The (101) surface plane of tetragonal strontium nickel silicide (SrNiSi3) (space group I4mm, tetragonal) (Sr-terminated, with Si and Si beneath) was studied in DFT (r2SCAN), where its workfunction equals 2.0 eV.

Within DFT (r2SCAN), the (10-10) surface plane of trigonal scandium carbide (Sc4C) (space group P-3m1, trigonal) (terminated by 2 Sc, with C beneath) is found to have a workfunction of 3.2 eV.

The (021) surface plane of orthorhombic copper nickel sulfide (CuNiS2) (space group Cmc2_1, orthorhombic) (Cu-terminated, with S beneath) was studied in DFT (r2SCAN), where its workfunction equals 5.6 eV.

Within DFT (r2SCAN), the (001) surface plane of monoclinic molybdenum phosphide (Mo8P5) (space group Pm, monoclinic) (Mo-terminated, with MoP beneath) is found to have a workfunction of 4.5 eV.

Within DFT (r2SCAN), the (10-11) surface plane of MAX-phase V2GeC (V-terminated, with C beneath) is found to have a workfunction of 3.7 eV.

The (100) surface plane of cubic Li-Pt-In compound Li2PtIn (space group F-43m, cubic) (LiPt-terminated, with LiIn beneath) was studied in DFT (r2SCAN), where its workfunction equals 3.4 eV.

Within DFT (r2SCAN), the (01-12) surface of Zr4O (space group R-3) (ending in half a plane of Zr over 2 Zr and 2 O) is found to have a workfunction of 3.1 eV.

Within DFT (r2SCAN), the (110) surface plane of monoclinic SrLaO4 (space group Cm, monoclinic) (Sr-terminated, with O beneath) is found to have a workfunction of 2.9 eV.

Within DFT (r2SCAN), the (001) surface plane of orthorhombic titanium niobium boride (TiNb3B4) (space group Pmm2, orthorhombic) (Nb-terminated, with B, B, Nb and Nb beneath) is found to have a workfunction of 4.0 eV.

Within DFT (r2SCAN), the (110) surface of YZr4N4 (space group I4/m) (ending in half a plane of Y over ZrN) is found to have a workfunction of 2.5 eV.

The (100) surface plane of cubic Y-Rh compound YRh2 (space group Fd-3m, cubic) (Y-terminated, with 2 Rh beneath) was studied in DFT (r2SCAN), where its workfunction equals 3.1 eV.

The (100) surface plane of cubic Zr-Co-Ir-In compound ZrCoIrIn (space group F-43m, cubic) (CoIr-terminated, with ZrIn beneath) was studied in DFT (r2SCAN), where its workfunction equals 4.4 eV.

Within DFT (r2SCAN), the (100) surface of SrZn5 (space group Pnma) (ending in half a plane of Zn over Zn) is found to have a workfunction of 3.6 eV.

The (130) surface plane of orthorhombic Ca-Y-Au compound Ca2YAu3 (space group Cmmm, orthorhombic) (Au-terminated, with Au and Ca2Y beneath) was studied in DFT (r2SCAN), where its workfunction equals 3.9 eV.

Within DFT (r2SCAN), the (311) surface plane of cubic Ta8CN7 (space group Fm-3m, cubic) (terminated by a half layer of Ta, with CN3, 4 Ta and 4 N beneath) is found to have a workfunction of 4.0 eV.

The (01-12) surface plane of rhombohedral Sr-Rh-Ir compound Sr2Rh3Ir (space group R-3m, rhombohedral) (Sr-terminated, with RhIr beneath) was studied in DFT (r2SCAN), where its workfunction equals 2.5 eV.

The (10-10) surface plane of hexagonal In-Bi compound In2Bi (space group P6_3/mmc, hexagonal) (InBi-terminated, with InBi beneath) was studied in r2SCAN+rVV10, where its workfunction equals 4.1 eV.

The (101) surface of Sn4Se3S2 (space group C2/m) (ending in Sn4Se3S2 over Sn4Se3S2) was studied in r2SCAN+rVV10, where its workfunction equals 4.8 eV.

The (110) surface plane of tetragonal Zr-Ni-Al compound Zr5Ni4Al (space group P4/m, tetragonal) (Zr-terminated, with Ni beneath) was studied in DFT (r2SCAN), where its workfunction equals 3.5 eV.

The (101) surface plane of tetragonal uranium copper germanide (UCu2Ge2) (space group I4/mmm, tetragonal) (Cu-terminated, with Ge beneath) was studied in DFT (r2SCAN), where its workfunction equals 4.7 eV.

The (110) surface plane of monoclinic gold tin arsenide (AuSnAs) (space group C2, monoclinic) (terminated by a half layer of Sn, with Au beneath) was studied in r2SCAN+rVV10, where its workfunction equals 4.5 eV.

The (001) surface of Sc7AsS5 (space group Cmcm) (ending in half a plane of Sc over S) was studied in DFT (r2SCAN), where its workfunction equals 3.1 eV.

The (001) surface of Ce2Ni5B4 (space group C2/m) (ending in half a plane of Ni over Ce) was studied in DFT (r2SCAN), where its workfunction equals 2.8 eV.

The (001) surface plane of tetragonal Fe-Zn compound Fe7Zn (space group I4/mmm, tetragonal) (terminated by 2 Fe, with 2 Fe and 2 Fe beneath) was studied in DFT (r2SCAN), where its workfunction equals 3.7 eV.

The (101) surface plane of tetragonal lanthanum manganese iridium silicide (LaMnIrSi2) (space group I-4m2, tetragonal) (Mn-terminated, with Si beneath) was studied in DFT (r2SCAN), where its workfunction equals 4.2 eV.

Within DFT (r2SCAN), the (0001) surface plane of 413 MAX phase Ti4AlN3 (Al-terminated, with Ti beneath) is found to have a workfunction of 4.0 eV.

The (101) surface of ErCo2B2 (space group I4/mmm) (ending in half a plane of Er over Co) was studied in DFT (r2SCAN), where its workfunction equals 3.5 eV.

The (0001) surface plane of hexagonal barium iridium oxide (Ba2IrO6) (space group P6_3mc, hexagonal) (BaO3-terminated, with Ir beneath) was studied in DFT (r2SCAN), where its workfunction equals 4.8 eV.

The (110) surface plane of cubic rubidium palladium iodide (Rb2PdI6) (space group Fm-3m, cubic) (terminated by 2 I, with Rb2PdI2 beneath) was studied in r2SCAN+rVV10, where its workfunction equals 5.8 eV.

The (100) surface plane of orthorhombic europium germanide (Eu2Ge) (space group Pnma, orthorhombic) (Eu-terminated, with Eu and 2 Ge beneath) was studied in DFT (r2SCAN), where its workfunction equals 2.0 eV.

The (110) surface plane of orthorhombic Ba-Ag-Al compound BaAg3Al2 (space group Cmcm, orthorhombic) (Ag-terminated, with Ag beneath) was studied in DFT (r2SCAN), where its workfunction equals 3.4 eV.

Within DFT (r2SCAN), the (11-20) surface plane of hexagonal Gd-Tl compound Gd2Tl (space group P6_3/mmc, hexagonal) (Gd2Tl-terminated, with Gd2Tl beneath) is found to have a workfunction of 3.4 eV.